Calculated properties

Calculations on HfO₂:La (Pca2₁, 18.8% cation-site substitution, 4.69% of O sites vacant for charge balance) (stress-free, one quasi-random Hf26La6O61 cell, single domain, axis 1 the long one and 3 along the polarization as counted from fluorite) with r2SCAN+rVV10 (remark: the polar phase is strongly distorted) yield a clamped-ion e33 of 0.36 C m⁻², a relaxed-ion minus clamped-ion piezoelectric constant e33 of -1.25 C m⁻² and a clamped-ion elastic constant C33 of 409 GPa.